DFT results

At the DFT-LDA level, LaAlPbGe (space group P3m1) shows a mean density of states in a window of roughly ±0.4 eV centred on EF of 0.418 states/eV per atom and a mixing energy relative to LaAlGe₂ and LaAlPb₂ in the P3̄m1 structure of 51.13 meV per atom.
At the HISS level, Sc₆ZnTe₂ (space group P6̄2m, #189) shows a mean density of states in a window of roughly ±0.2 eV centred on EF of 0.679 states/eV per atom.
At the GGA-PBEsol level, the (110) facet of Ti₄Fe₅Al (space group P4/mmm, #123) (8.2 Å thick film) shows a net spin moment of 0.3 Bohr magnetons per atom.
According to GGA-PBEsol, a Ni-for-Pt substitution in Y₂Pt₂Sn (space group P4/mbm, #127) (site fraction 1/12) has a substitution energy of 1.3 eV.